MS1 run on copper(I) dicyanamide (space group Cmcm, no. 63) (remark: doubtful) finished: direction-averaged hole mass m_h (harmonic mean) = 5.402 mₑ
r²SCAN run on Hg1 Mg3 S1 Te3 (space group P3m1, no. 156) finished: direction-averaged hole mass m_h (harmonic mean) = 0.276 mₑ
optPBE-vdW run on Be1 Cd1 Se5 Zn3 (space group Imm2, no. 44) finished: direction-averaged hole mass m_h (harmonic mean) = 0.261 mₑ
r²SCAN run on O8 Pb1 S2 Sr1 (space group P-3m1, no. 164) finished: direction-averaged hole mass m_h (harmonic mean) = 1.458 mₑ
GGA-PBEsol run on Mg1 Se3 Zn2 (space group Cmc2_1, no. 36) finished: direction-averaged hole mass m_h (harmonic mean) = 0.336 mₑ, polycrystalline shear modulus in the Voigt-Reuss-Hill approximation = 21.84 GPa, Young's modulus (Voigt–Reuss–Hill average) = 58.24 GPa, VRH Poisson's ratio = 0.334, polycrystalline longitudinal sound velocity = 4.361 km/s
r²SCAN run on Cs2PdS2 (space group Immm) finished: direction-averaged hole mass m_h (harmonic mean) = 1.251 mₑ
GGA-PBEsol run on Ga1 Hf1 Li1 Pd1 (space group F-43m, no. 216) finished: direction-averaged hole mass m_h (harmonic mean) = 0.560 mₑ, polycrystalline shear modulus in the Voigt-Reuss-Hill approximation = 66.14 GPa, Young's modulus (Voigt–Reuss–Hill average) = 169.8 GPa, elastic constant C11 = 176.8 GPa, elastic constant C12 = 108.0 GPa
r²SCAN+D3(BJ)-ATM run on Ag1 Bi1 Br6 Na2 (space group R3, no. 146) finished: direction-averaged hole mass m_h (harmonic mean) = 0.876 mₑ
vdW-DF run on Hf1 I6 Li2 (space group R-3, no. 148) finished: direction-averaged hole mass m_h (harmonic mean) = 1.009 mₑ
optB88-vdW run on Cd1 Li2 Mg1 N2 (space group R3m, no. 160) finished: direction-averaged hole mass m_h (harmonic mean) = 0.311 mₑ
LDA run on Cu1 In1 Se4 Si1 (space group I-4, no. 82) (remark: doubtful) finished: direction-averaged hole mass m_h (harmonic mean) = 0.315 mₑ
rVV10 run on HfSe2Br2 (space group P-1) finished: direction-averaged hole mass m_h (harmonic mean) = 1.331 mₑ, polycrystalline shear modulus in the Voigt-Reuss-Hill approximation = 14.18 GPa, Young's modulus (Voigt–Reuss–Hill average) = 36.05 GPa, Γ-point frequency of the computational cell's topmost phonon branch = 292.0 1/cm, VRH Poisson's ratio = 0.271
r²SCAN run on Ge4 S1 Se1 Te2 (space group R-3m, no. 166) (remark: doubtful: the gap is so narrow that the bands may be inverted) finished: direction-averaged hole mass m_h (harmonic mean) = 0.022 mₑ
HSE06 run on Ba1 I6 Rb2 Sn1 (space group R3, no. 146) (remark: doubtful) finished: direction-averaged hole mass m_h (harmonic mean) = 1.123 mₑ
GGA-PBEsol run on As1 Ba1 Br1 Mg1 (space group P4/nmm, no. 129) finished: direction-averaged hole mass m_h (harmonic mean) = 0.995 mₑ, polycrystalline shear modulus in the Voigt-Reuss-Hill approximation = 17.95 GPa, Young's modulus (Voigt–Reuss–Hill average) = 45.87 GPa, elastic constant C11 = 61.92 GPa, elastic constant C12 = 25.18 GPa
r²SCAN run on Ge5 S1 Se2 Te2 (space group I4mm, no. 107) finished: direction-averaged hole mass m_h (harmonic mean) = 0.094 mₑ
r²SCAN+D3(BJ)-ATM run on Al2 S1 Te1 (space group C2/m, no. 12) finished: direction-averaged hole mass m_h (harmonic mean) = 0.591 mₑ, Γ-point frequency of the computational cell's topmost phonon branch = 464.1 1/cm, mixing energy relative to AlTe and AlS in the P-3m1 structure = 39.77 meV/atom
GGA-PBEsol run on Ag1 Cs3 K2 Sb2 (space group R-3m, no. 166) (remark: doubtful) finished: direction-averaged hole mass m_h (harmonic mean) = 1.218 mₑ
LDA run on Al1 Cs3 H3 Sb3 Sc2 (space group R3, no. 146) (remark: doubtful) finished: direction-averaged hole mass m_h (harmonic mean) = 3.093 mₑ
GGA-PBEsol run on Ti2Pt2PbSi (space group R3m) finished: direction-averaged hole mass m_h (harmonic mean) = 0.707 mₑ, polycrystalline shear modulus in the Voigt-Reuss-Hill approximation = 58.73 GPa, Young's modulus (Voigt–Reuss–Hill average) = 156.0 GPa, elastic constant C11 = 238.2 GPa, elastic constant C12 = 114.1 GPa
r²SCAN run on Ag2 Li1 Lu1 P2 (space group P-3m1, no. 164) (remark: doubtful: the gap is so narrow that the bands may be inverted) finished: direction-averaged hole mass m_h (harmonic mean) = 0.146 mₑ
r²SCAN run on Na2PbGeSe4 (space group Cm) finished: direction-averaged hole mass m_h (harmonic mean) = 0.764 mₑ
HLE16 run on Al2 P2 S5 Se1 (space group Cm, no. 8) (remark: doubtful) finished: direction-averaged hole mass m_h (harmonic mean) = 0.676 mₑ
r²SCAN run on Al1 Ga1 Se2 (space group Pnma, no. 62) (remark: doubtful) finished: direction-averaged hole mass m_h (harmonic mean) = 0.791 mₑ